Calculated properties

dissociation of adsorbed cyclo[CCHCHCHCH] into cyclo[CCCHCHCH]* and H* on Mo(110) / harmonic transition-state theory on r2SCAN+rVV10//rev-vdW-DF2 (remark: the same calculation in rev-vdW-DF2 missed its lab check on barriers) / log10 of the forward rate coefficient in s⁻¹ at 200 °C: 8.2 / log10 of the forward rate coefficient in s⁻¹ at 300 °C: 9.1 / log10 of the forward rate coefficient in s⁻¹ at 400 °C: 9.8 / log10 of the reverse rate coefficient in s⁻¹ per surface site at 300 °C, for unit coverages of the reacting species: 3.0
single copper adatom on W(110) whose surface layer is a quarter Mg / r2SCAN+rVV10 (remark: the added element's arrangement is assumed) / nearest W neighbor distance at the minimum-energy binding site: 2.55 Å / adatom height at the lowest-energy site, relative to the outermost atom of the clean surface: 1.09 Å / Bader charge at the lowest-energy site: -0.49 e / Hirshfeld spin moment (absolute value) of the adsorbed atom at its global-minimum adsorption site: 0.00 μ_B
aqueous Si-N acid hydrolysis of Si(NH₂)₂F-N(SiH₃)₂ (SiN cluster model) with H₃O⁺, 1 M etchant, 3 more waters treated explicitly, associative channel / ωB97M-V/SMD//B3LYP-D4 (remark: this method missed its lab check; in ωB97M-V/SMD it lies below a neighboring minimum, so is no barrier from that side) / ΔG‡ of TS3 (step with 2 H transfers) with respect to the separated reactants at 25 °C: -0.6 kJ mol⁻¹
(41-51) twin boundary in WC-type WC / r2SCAN + Landauer transport (remark: this method missed its lab check on pure metals' clean boundaries) / Sharvin-corrected specific resistance: 15.0 fΩ m² / ⟨R⟩, average electron reflection probability: 80.2 % / area-normalised Landauer conductance, G/A: 0.05356 ×10¹⁵ S/m²